Calculations on the gas-phase formation of Re(CH3)Cl4 and Al(CH3)2Cl from ReCl5 and Al(CH3)3 via ligand exchange with ωB97M-V//ωB97X-D3(BJ) (remark: not checked against measurements; strong spin-orbit coupling is left out) yield a 298 K reaction enthalpy of -118.1 kJ mol⁻¹, a Gibbs free energy change for the reaction at 100 °C and 1 bar of -125.8 kJ mol⁻¹, a Gibbs free energy change for the reaction at 200 °C and 1 bar of -128.2 kJ mol⁻¹, a Gibbs free energy change for the reaction at 300 °C and 1 bar of -130.5 kJ mol⁻¹ and a Gibbs free energy change for the reaction at 400 °C and 1 bar of -132.9 kJ mol⁻¹.
With r2SCAN on HSE06 geometries, we obtain for N on O's site next to interstitial H in HfO2 (Pca21) (charge -1, spin 1/2, on the O site with 3 Hf at a mean 2.10 Å, about C1 symmetry, nucleus: O with 1 H at 2.00 Å and 4 Hf at 2.12 to 2.24 Å, 2.21 Å from the atom with the most spin) (remark: this charge is never the stable one; the electron may be partly the host's own; in a test radical the isotropic part was over 25% off the all-electron value) an a_iso(¹⁷O) of -17.1 MHz and an axial component of the ¹⁷O hyperfine tensor, (A∥ − A_iso)/2 of -5.80 MHz.
Calculations on Ag diffusing by the vacancy mechanism in zirconium monocarbide (Fm-3m) (substituting for C, as a complex with a vacant C site) with r2SCAN (remark: not checked against measurements) yield a solute–vacancy binding energy (positive = attractive) of 0.13 eV.
Calculations on the reaction Si-O + CH3OH → Si-OCH3 + H-O of one molecule with one Si-O bond in amorphous silicon oxycarbide with 9% C and no H (modelled as Si42C10O64) (at one 1.67 Å bond picked as typical, with the attacked Si bonded to 3 O and 1 C, and the leaving O to 2 Si at an angle of 131° to the bond, in the product) with r2SCAN+rVV10 (remark: the glass is a bond-switching model) yield a net Bader charge of the silicon atom under attack of 3.13 e, a q_Bader(leaving O) of -1.48 e, a Bader charge of the oxygen from the molecule of -1.41 e and a Bader charge on the transferred H atom of 0.67 e.
With HSE06 on r2SCAN+rVV10 geometries, we obtain for polar orthorhombic (Pca21) Hf0.75Zr0.25O2 with Mg on 6.25% of the cation sites and compensating vacancies on 3.12% of the O sites (zero stress, single Hf23Zr7Mg2O62 SQS, homogeneous polarization switching via Pbcm, O ions crossing the cation planes) a theoretical bandgap energy (at the transition state) of 4.96 eV.
Calculations on an In atom (bonded to 5 O; 3.74 Å from the defect) at an O vacancy (charge 0; the missing O was bonded to 3 In and 1 Zn; nearest metals In at 1.6 Å, Zn at 1.8 Å, In at 2.0 Å, In at 2.9 Å and In at 3.7 Å) in indium zinc oxide (amorphous, 2 In per 1 Zn) with r2SCAN (remark: such values missed their lab check, which had only other elements; a learned potential made the glass; includes a lasting rearrangement of the glass; the sign means little, as η is near 1) yield a ¹¹⁵In NQCC (C_Q) of -202 MHz and an EFG asymmetry parameter η of 0.90.
With rev-vdW-DF2, we obtain for the bond-breaking step CH3CH2I* → CH2CH2I* + hydrogen adatom on ruthenium (0001) with a preadsorbed C2H5 density of 4.9 nm⁻² (supercell area of 1.02 nm²) (remark: this method missed its lab check on clean surfaces' barriers; an adsorbed state may be short-lived; the layer has a lower arrangement that the search missed; the barrier may be too high, as the path starts above the reactants' lowest state; the search may have missed a lower arrangement of the layer) an Ea of the reverse step, with the products adsorbed apart as the reference of 0.63 eV.
Calculations on Zn-doped GaAlAs2 (P-4m2, 1.4×10²¹ cm⁻³, 12.5% of Ga sites substituted) (neutral dopants arranged periodically in an ordered alloy, fixed undoped r2SCAN cell, without spin-orbit interaction) with HSE06 on r2SCAN geometries (remark: this method missed its lab check) yield an optical bandgap increase with EF lowered rigidly in the undoped host bands to give the same hole count of 0.389 eV, a rigid-band optical mass of the undoped host at the same hole density of 0.494 m0 and an unscreened Drude plasma frequency of the pure host with equivalent rigid-band hole doping of 1.95 eV.